Within rev-vdW-DF2, CH3CH2CH2* → CH3CH2CH* + H* on Mo(321) (remark: this method missed its lab check) is found to have an activation energy from the adsorbed reactant of 0.66 eV.
The reaction N-H* + SiMe2(tBu)(NMe2) → N-SiMe2(tBu)* + HNMe2 (SiMe2(tBu)(NMe2) = (tert-butyl)(dimethylamino)dimethylsilane) on amorphous Si3N4 with surface densities of 4.3 NH2 and 4.3 NH per nm² (surface cell area 1.16 nm²) was studied in r2SCAN+rVV10 (remark: its edge-sharing tetrahedra may be unusually reactive; one patch of a glass that a learned potential made; the slab has a lower form), where its newly formed Si-N bond length in the product equals 1.74 Å.
Within HISS, an O vacancy with 2 Al in place of 2 Hf beside it near the interface of amorphous HfO2 on amorphous InGaZn4O7 (0.2 Å into the amorphous HfO2 from interface 1) (remark: one site in one model; shallow levels aren't counted; includes a wider rearrangement of the stack) is found to have a q for E_VBM ≤ E_F ≤ E_CBM in a-InGaZn4O7 of 0.00 e.
Within harmonic transition-state theory on rev-vdW-DF2, the reaction Al(CH3CH(CH2)CH3)2(N(CH3)2)* → Al(CH3CH(CH2)CH3)(N(CH3)2)* + CH3CH(CH2)CH3* on Al-terminated Al3Ti(110) (remark: this method missed its lab check on barriers) is found to have a lg(k_fwd/s⁻¹) at 200 °C of 11.3, a lg(k_fwd/s⁻¹) at 300 °C of 11.5, a lg(k_fwd/s⁻¹) at 400 °C of 11.6, a log10 of the reverse reaction rate per site in s⁻¹ at unit coverages and 300 °C of 7.8 and a log10 of the reactive sticking coefficient at 300 °C of 0.0.